DFT results

PET-MAD-S 1.6 (machine-learned potential) run on Pt6GeSi2 (P31m) finished: cell volume per atom = 15.2 A^3/atom
EAM (force field) run on L10 AuPd (P4/mmm) finished: cell volume per atom = 15.8 A^3/atom